monoclinic MoO5V (Cm, monoclinic) | r2SCAN+U and HSE06 | max. polar LO freq. 1011 cm^-1
Ca5Te4S (Immm), holes | r2SCAN + spin-orbit coupling | absolute Seebeck coefficient S(T = 900 K) at doping level N = 1e+18 cm⁻³ 569 μV/K | absolute Seebeck coefficient S(T = 900 K) at doping level N = 1e+19 cm⁻³ 373 μV/K | absolute Seebeck coefficient S(T = 900 K) at doping level N = 1e+20 cm⁻³ 196 μV/K | absolute Seebeck coefficient S(T = 900 K) at doping level N = 1e+21 cm⁻³ 70 μV/K
hexagonal Ca3InNa3P4 (P63mc, hexagonal) | r2SCAN | static dielectric constant 14.9
monoclinic LiN3 (C2/m, monoclinic), conduction electrons | HSE06 + spin-orbit coupling | peak relaxation-time-normalized power factor at 300 K 15 ×10¹⁰ W/(m K² s) | peak relaxation-time-normalized power factor at 600 K 48 ×10¹⁰ W/(m K² s) | peak relaxation-time-normalized power factor at 900 K 76 ×10¹⁰ W/(m K² s)
trigonal CdNa2STe (P3m1, trigonal) | r2SCAN+rVV10 | average Na vibrational frequency ωav 156 cm^-1 | average Cd vibrational frequency ωav 95 cm^-1 | average Te vibrational frequency ωav 94 cm^-1 | average S vibrational frequency ωav 202 cm^-1
tetragonal ordered Sn0.5Si0.5Se2 (P-42c, tetragonal), p-type transport | r2SCAN + spin-orbit coupling (remark: The undoped crystal's own electrons and holes change the coefficient by 10 μV/K or more up to 10¹⁸ per cm³ at 600 K and up to 10¹⁹ at 900 K, and the second set's often at heavier doping and lower temperature too. Those values, of which some even have their sign reversed, hang on the gap, and on giving electrons and holes the same relaxation time. r2SCAN usually makes a gap too narrow. HSE06 gives these bands a gap of 1.21 eV) | absolute Seebeck coefficient S(T = 300 K) at doping level N = 1e+18 cm⁻³ 681 μV/K | absolute Seebeck coefficient S(T = 300 K) at doping level N = 1e+19 cm⁻³ 483 μV/K | absolute Seebeck coefficient S(T = 300 K) at doping level N = 1e+20 cm⁻³ 289 μV/K | absolute Seebeck coefficient S(T = 300 K) at doping level N = 1e+21 cm⁻³ 113 μV/K
monoclinic CoI4Rb2 (P21/m, monoclinic) | r2SCAN+U+rVV10 | percentage change in lattice constant a for a volume change of 1% 0.49 | percentage b-axis strain at 1% volumetric strain 0.36 | % change in c per 1% change in cell volume 0.11
cubic CoMnSnTi (F-43m, cubic), at T = 600 K | r2SCAN | lattice contribution to the thermal conductivity 1.7 W m-1 K-1 | phonon thermal conductivity of the isotopically pure crystal 1.7 W m-1 K-1 | lattice thermal conductivity including grain-boundary scattering (100 nm grains) 1.5 W m-1 K-1 | thermal diffusivity of the lattice 0.62 mm²/s | heat capacity at constant volume (Cv) 2.70 MJ/(m³ K) | heat-capacity-weighted relative anharmonic linewidth (% of phonon frequency) 6.1
hR24-B3W | r2SCAN (remark: without LO-TO splitting) | maximum zone-center phonon frequency (no LO-TO splitting) 976 cm^-1
orthorhombic In2S3 (Imm2, orthorhombic) | r2SCAN+rVV10 and r2SCAN | largest squared electromechanical coupling factor for thickness-shear vibration 8.6 % | thin-film piezo coefficient e31f (max.) 0.34 C/m² | max. energy harvesting FoM 1.6 GPa
monoclinic ordered Sn0.75Ge0.25S (Pm, monoclinic) | r2SCAN+rVV10 | maximum phonon wavenumber 313 cm^-1 | highest LO phonon frequency at Γ 313 cm^-1 | average phonon frequency 156 cm^-1 | equivalent Debye temperature for the first phonon frequency moment 299 K | largest frequency gap in the phonon band structure 36 cm^-1 | vibrational zero-point energy 29.0 meV atom⁻¹
orthorhombic Ag2HgS2Se2Sn (Fmm2, orthorhombic), p-type transport | r2SCAN + spin-orbit coupling (remark: The undoped crystal's own electrons and holes change the coefficient by 10 μV/K or more up to 10¹⁹ per cm³ at 300 K, up to 10²⁰ at 600 K and up to 10²⁰ at 900 K, and the second set's often at heavier doping and lower temperature too. Those values, of which some even have their sign reversed, hang on the gap, and on giving electrons and holes the same relaxation time. r2SCAN usually makes a gap too narrow. HSE06 gives these bands a gap of 0.59 eV) | peak relaxation-time-normalized power factor at 300 K 19 ×10¹⁰ W/(m K² s) | peak relaxation-time-normalized power factor at 600 K 46 ×10¹⁰ W/(m K² s) | peak relaxation-time-normalized power factor at 900 K 68 ×10¹⁰ W/(m K² s)
Sm3NiAlS7 (P63) | r2SCAN (remark: without LO-TO splitting) | maximum zone-center phonon frequency (no LO-TO splitting) 482 cm^-1
trigonal Ag2Se2Sr (P-3m1, trigonal) | r2SCAN + spin-orbit coupling (remark: The undoped crystal's own electrons and holes change the coefficient by 10 μV/K or more up to 10¹⁸ per cm³ at 900 K, and the second set's often at heavier doping and lower temperature too. Those values hang on the gap, and on giving electrons and holes the same relaxation time. r2SCAN usually makes a gap too narrow. HSE06 gives these bands a gap of 1.39 eV) | intrinsic thermopower at 600 K with a scattering rate proportional to the density of states -792 μV/K | intrinsic thermopower at 900 K with a scattering rate proportional to the density of states -526 μV/K
Ag2SnTeS2 (Cmc21), electrons | r2SCAN + spin-orbit coupling (remark: The undoped crystal's own electrons and holes change the coefficient by 10 μV/K or more up to 10¹⁸ per cm³ at 900 K, and the second set's often at heavier doping and lower temperature too. Those values hang on the gap, and on giving electrons and holes the same relaxation time. r2SCAN usually makes a gap too narrow. HSE06 gives these bands a gap of 1.06 eV) | absolute Seebeck coefficient S(T = 900 K) at doping level N = 1e+18 cm⁻³ -243 μV/K | absolute Seebeck coefficient S(T = 900 K) at doping level N = 1e+19 cm⁻³ -198 μV/K | absolute Seebeck coefficient S(T = 900 K) at doping level N = 1e+20 cm⁻³ -100 μV/K
NbSeCl3 (P2/c) | r2SCAN+rVV10 (remark: without LO-TO splitting) | maximum zone-center phonon frequency (no LO-TO splitting) 375 cm^-1